Simulation summary

formula & system & theory & kinetic energy of the SiBr along the normal (at 9.69 fs) [eV] & kinetic energy of the SiBr along the normal (at 19.92 fs) [eV] & kinetic energy of the SiBr along the normal (at 30.5 fs) [eV] & kinetic energy of the SiBr along the normal (at 41.6 fs) [eV] & kinetic energy of the SiBr along the normal (at 55.24 fs) [eV] & kinetic energy of the SiBr along the normal (at 67.69 fs) [eV] \\
\hline
H-passivated Si(111) (one H per top-layer Si) after substitution of Br for H at 7.8 nm⁻² & recoil ejection of SiBr from the surface, kick along the outward normal to the group SiBr as a whole, which has 3 Si-Si bonds to the surface and whose Si lies 2.23 Å below the highest atom, 1.15 nm² cell at 0 K, one trajectory after a recoil of 16.16 eV & r2SCAN molecular dynamics & 15.30 & 13.28 & 11.18 & 9.83 & 8.79 & 7.98 \\